MgCo₆P₄ (P-6m2), substitutional arsenic impurity at the phosphorus site (As_{P}) (9-fold site), 1 in every 12 substituted by r2SCAN meta-GGA → unit cell dimension a 6.529 angstrom, cell parameter along the c axis 3.352 angstrom, doped-site bond distance d_avg, averaged over the 9 nearest neighbours 2.322 angstrom, relative change in mean atomic volume 1.294 %